First-principles data

crystal & symmetry & system & functional & remark & net spin magnetic moment per cell [Bohr magnetons] & max. atomic spin moment m$_{s}$ [Bohr magnetons] \\
\hline
In$_{7}$GaP$_{5}$As$_{3}$ & P3m1, no. 156 & neutral P monovacancy (site 3 of 5), 48-atom cell & r2SCAN+rVV10 & doubtful: the moment doesn't fit the electron count, so bands are partly filled on this k-mesh & 0.875 & 0.073 \\